Compound, Theory, Average volume per atom [A^3/atom]
CuAu-ordered InGaSb2, revPBE+D3(BJ), 31.5